Computed values

Task: estimate the PET-OMat-S (machine-learned potential) result for MnAlBSnO6 (space group R3).
Answer: lowest optical phonon at the zone centre (negative if imaginary) 106.1 cm⁻¹

Q: What does rVV10 give for monoclinic benzene (C6H6) (under 0.5 GPa pressure)?
A: The lowest optical phonon at the zone centre (negative if imaginary) is 47.07 cm⁻¹.

Task: estimate the MACE-MPA-0 (machine-learned potential) result for CsRbAgBi (space group P21/m).
Answer: lowest optical phonon at the zone centre (negative if imaginary) 33.11 cm⁻¹

Q: What does SevenNet-l3i5 (machine-learned potential) give for Cr3Mo3Sn2 (space group R-3)?
A: The lowest optical phonon at the zone centre (negative if imaginary) is 61.89 cm⁻¹.

Task: estimate the MACE-MPA-0 (machine-learned potential) result for Mg2WMo (space group P4mm).
Answer: lowest optical phonon at the zone centre (negative if imaginary) 51.32 cm⁻¹

Task: estimate the SevenNet-0 (machine-learned potential) result for CsKCu2C4 (space group P4/mmm).
Answer: lowest optical phonon at the zone centre (negative if imaginary) 22.33 cm⁻¹

Task: estimate the SevenNet-l3i5 (machine-learned potential) result for ZrTa2WC4 (space group C2/m).
Answer: lowest optical phonon at the zone centre (negative if imaginary) 58.03 cm⁻¹

Q: What does SevenNet-l3i5 (machine-learned potential) give for Mn4GaSi3 (space group R3)?
A: The lowest optical phonon at the zone centre (negative if imaginary) is 112.9 cm⁻¹.

Task: estimate the SevenNet-l3i5 (machine-learned potential) result for Cu2HgSiSeS2Te (space group Cm).
Answer: lowest optical phonon at the zone centre (negative if imaginary) 24.93 cm⁻¹

Q: What does r2SCAN+D3(BJ) give for C5H5N3O (space group P-1) (under 2 GPa pressure)?
A: The lowest optical phonon at the zone centre (negative if imaginary) is 59.62 cm⁻¹.

Q: What does rVV10 give for C3H9In (space group P42/n) (at 4.5 GPa)?
A: The lowest optical phonon at the zone centre (negative if imaginary) is -116.2 cm⁻¹.

Q: What does r2SCAN+D3(BJ) give for CH4N2O (space group P21212) (at 2 GPa)?
A: The lowest optical phonon at the zone centre (negative if imaginary) is 87.94 cm⁻¹.

Task: estimate the EAM (force field) result for Ni5Pt3 (space group I-4m2).
Answer: lowest optical phonon at the zone centre (negative if imaginary) 89.44 cm⁻¹

Task: estimate the DFT (r2SCAN) result for Lu2ScAlO6 (space group C2/m) (under uniaxial strain of -1.5% in the [010] direction).
Answer: lowest optical phonon at the zone centre (negative if imaginary) -61.68 cm⁻¹, mean electronic relative permittivity 4.160 and long-wavelength refractive index (mean over directions) 2.039

Task: estimate the PET-MAD-S 1.6 (machine-learned potential) result for Rb3RhH6 (space group Fm-3m).
Answer: lowest optical phonon at the zone centre (negative if imaginary) 87.32 cm⁻¹

Q: What does PET-MAD-S 1.6 (machine-learned potential) give for In2Ga3P4Sb (space group R3m)?
A: The lowest optical phonon at the zone centre (negative if imaginary) is 39.19 cm⁻¹.